DFT (PBE) gives ordered Hf₀.₂₅Zr₀.₇₅O₂ [C2/m, #12] an E_f of -3.45 eV/atom.
DFT (PBEsol) gives LiNa₂Ni₃O₆ [P-1, #2] ((010) in-plane biaxial strain of -4.5%) an electronic density of states near the Fermi level (within about 0.4 eV) of 0.391 states/eV per atom, a spin polarization near the Fermi level of 81.89 %, a highest spin moment of any atom of 0.773 Bohr magnetons, an E_strain of 28.33 meV/atom and an average in-plane stress (tensile positive) of -11.50 GPa.
SevenNet-0 (machine-learned potential) predicts that BiCaEu [I4/mmm, #139] has an E_f of -0.77 eV/atom.
Experimentally, CSi (R3m) has a = 3.08, c = 68 Å (27R) and a density of 3.21 g/cm³ (27R). DFT (PBEsol) predicts that 27R-CSi has an a-axis length of 3.078 angstrom, a lattice parameter c of 67.99 angstrom, a volumetric mass density of 3.223 g/cm^3, an average nearest-neighbor distance of 1.884 angstrom, a minimum first-shell coordination distance d_min of Si of 1.883 angstrom and a largest Si–ligand distance in the first coordination shell of 1.894 angstrom.
DFT (LDA) predicts that CuSn₃ [C2/m, #12] has an electronic density of states near the Fermi level (within about 0.2 eV) of 0.441 states/eV per atom.
SevenNet-0 (machine-learned potential) predicts that Fe4Co [Fmmm] (+2% biaxial strain in the (001) plane) (remark: doubtful: it relaxed to a cell whose proportions differ from the given one's by over 8%) has a volume per atom of 11.1 Å³ per atom.
GW (G0W0 from PBE) gives NaLi2H3 [P-3m1] (-2% uniaxial strain along [11-20]) a calculated lowest direct band-gap energy E_dir of 5.844 eV.
DFT (r2SCAN) predicts that Sn5C3 [P-43m] has a Vickers hardness (empirical model) of 6.383 GPa, a polycrystalline longitudinal sound velocity of 4.771 km/s, a polycrystalline shear wave velocity of 2.562 km/s and a Debye temperature derived from elastic moduli of 312.3 K.